Simulation summary

Li2AuAlAs2 (R3m), (11-20) surface, 8.5 Å film by RPBE => electron affinity 3.23 eV
HgTe (I-4m2), (100) surface, 5.9 Å film by GGA-PBEsol => electronic density of states near the Fermi level (within about 0.2 eV) 0.402 states/eV per atom